DFT results

Crystal  Symmetry  System  Method  Remark  Result
HP-Bi₂O₃  -  substitutional Pd on the Bi site (5-fold site), 6.25% Pd  DFT (PBEsol)  -  net μ_spin per cell 1 μB; largest on-site spin moment 0.432 μB
HfTa₂Si₂  P4/mbm  neutral Hf vacancy, 30-atom cell, from the pure elements  SevenNet-0 (machine-learned potential)  -  defect formation enthalpy ΔH_f 3.1 eV
V2FeNiSn2  I-42d  neutral Sn-on-V antisite, 24-atom cell  DFT (r2SCAN)  doubtful  computed energy gap between occupied and unoccupied states 0.000 eV
Y8ON5  Cmmm  -  DFT (r2SCAN)  -  mass density 5.618 g/cm^3; mean nearest-neighbor separation 2.401 Å; unit-cell parameter a 6.939 Å; length of lattice vector b 9.786 Å; unit cell dimension c 6.941 Å; N–neighbour distance averaged over the 6 closest atoms 2.442 Å
Rb₃CrH₆  Fm3̄m  -  SevenNet-0 (machine-learned potential)  -  enthalpy of formation -0.2 eV atom⁻¹
In4Al2AsSb5  C2  -  DFT (r2SCAN)  -  enthalpy of formation -0.3 eV atom⁻¹
CaCu₂Ga₃  P6/mmm  substitutional Pd on the Cu site, 1 in 12  DFT (r2SCAN)  -  substitution energy -1.0 eV
Rh5Pt2  I4/mmm  -  PBEsol+DMFT  -  maximum dynamically screened moment of a d shell in the paramagnetic state 0.165 μB; maximum equal-time d-shell moment 1.323 μB
ZrTi₂Nb₂N₅  I4mm  -  DFT (PBEsol)  -  cell volume per atom 10 Å3/atom
MgAc2O4  I4/mmm  -  DFT (PBEsol)  -  bulk modulus B 141 GPa
TiNb₂Ru₃  P3̄m1  (101̄0) slab, 7.6 Å film  DFT (r2SCAN)  -  D(E) averaged from about 0.2 eV below to about 0.2 eV above E_F 0.759 states/eV per atom
ScFe₄Si₂  P4₂/mnm  -  PBEsol+DMFT  -  maximum dynamically screened moment of a d shell in the paramagnetic state 0.645 μB; maximum equal-time d-shell moment 1.849 μB
BaSr₂Ag₃O₆  C2/m  -  vdW-DF  -  cell volume per atom 17 Å3/atom
infinite-layer CaCuO₂  -  substitutional Sc on the Cu site, 1 in 8  SOGGA  doubtful: it includes the strain energy of another functional's geometry  substitution energy -5.0 eV
BaTiH₄  R3̄m  (112̄0) slab, 8.6 Å film  DFT (r2SCAN)  -  D(E) averaged from about 0.2 eV below to about 0.2 eV above E_F 0.337 states/eV per atom
CdZn₃Se₂Te₂  Cm  (010) slab, 4.2 Å film  DFT (r2SCAN)  -  computed direct band gap 2.971 eV
CaNbRh₂  -  (110)-oriented film, about 9 Å thick (on the ordered crystal's own axes), with Sr for the outermost Ca  DFT (LDA)  -  D(E) averaged from about 0.2 eV below to about 0.2 eV above E_F 0.810 states/eV per atom
MgRh₄Ge₆  I4̄2m  (001) slab, 9.0 Å film  r2SCAN+SOC  -  D(E) averaged from about 0.2 eV below to about 0.2 eV above E_F 0.417 states/eV per atom
BaAu₁₁Zn  P1̄  neutral N at an interstitial site, 26-atom cell, from the pure elements  hybrid DFT (HSE06)  doubtful: it includes the strain energy of another functional's geometry  defect formation enthalpy ΔH_f 3.1 eV
MgCoGe  P4/nmm  substitutional Rh on the Co site, 1 in 8  MS-PBEl  doubtful: it includes the strain energy of another functional's geometry  substitution energy -0.8 eV
CaMoSiO5  C2/c  neutral Ca vacancy, 32-atom cell, from the pure elements  DFT (LDA)  doubtful: it includes the strain energy of another functional's geometry  defect formation enthalpy ΔH_f 4.9 eV
AuGa5Te8  P-42m  Bi substituting for Te (next to 1 Au and 2 Ga), 6.25% Bi  DFT (r2SCAN)  doubtful: the k-mesh, or the interpolation on it, may be too coarse  average bond length at the dopant site (3 nearest neighbors) 2.728 Å
Mg2CdZnTe4  Cm  Sb substituting for Te (next to 2 Cd, 1 Mg and 1 Zn), 1 in 16  hybrid DFT (HSE06)  doubtful  net μ_spin per cell 0.500 μB; largest on-site spin moment 0.202 μB
Ca3Cu3AsPSb  P-62c  -  PET-OMAD-S (machine-learned potential)  -  Hill shear modulus 48.15 GPa; modulus of elasticity (Hill average) 118.2 GPa; ω_max(Γ) of the simulation cell 312.4 cm⁻¹; ΔH_mix relative to Ca₃Cu₃As₂Sb (P6̄2m) and Ca₃Cu₃P₂Sb (P6̄2m) 0.400 meV atom⁻¹; ν (Hill average) 0.227; polycrystalline longitudinal elastic wave velocity v_l 5.057 km s⁻¹